Computed values

With PBEsol ΔSCF on r2SCAN+rVV10 geometries, we obtain for a surface Hf atom (bonded to 6 O, and to O of the adsorbate; 3.0 Å below the adsorbate-free surface's top heavy atom) beside intact adsorbed MeOH on a-HfO2 functionalized with OH at 6.7 groups/nm² (adsorption density 0.84 nm⁻²) (remark: its lab check passed, but had no case like this; one small patch, and a learned potential made the glass; its calibration, in a metal, may not carry over; less sure for a transition metal in a compound) a core-level Hf 4f7/2 binding energy (from the vacuum level of the adsorbate-free surface, calibrated to one measured line) of 20.55 eV.